## 4H-SiC in P63mc, P on C's site next to Ti on Si's site, 4H polytype, charge +1, C3v symmetry
PBEsol at r2SCAN's lattice results
mean P–Si distance (defect P to 3 Si neighbours): 2.168 Å